DFT results

| Compound | Space group | Method | Remark | Result |
|---|---|---|---|---|
| GaAlCo<sub>3</sub>Sr | #194 | HSE06 | doubtful | isotropic shear modulus μ (Hill approximation) 44.06 GPa; polycrystalline Young's modulus (Hill) 109.9 GPa; highest Γ-point phonon frequency of the simulation cell 340.8 cm⁻¹; mixing enthalpy with respect to P6/mmm SrCo<sub>3</sub>Ga<sub>2</sub> and P6/mmm SrCo<sub>3</sub>Al<sub>2</sub> 2.761 meV atom⁻¹; Hill-averaged Poisson ratio 0.247; longitudinal wave speed c<sub>L</sub> in a polycrystal 4.833 km/s |
| GaAg<sub>2</sub>BiS<sub>4</sub> | #82 | PBEsol | - | average volume per atom 23.9 Å³ per atom |